According to r²SCAN, monoclinic MgNiPt3S5O3 (Cm, No. 8) has an average DOS within approximately ±0.4 eV of the Fermi level of 0.392 states/eV per atom.